hybrid DFT (HSE06) predicts that SrPt4As6 [C2/c] has a calculated band gap of 0.43 eV.

DFT (r2SCAN) gives Li<sub>2</sub>BrCl [No. 156] a distance to the next valence band of 0.00 eV.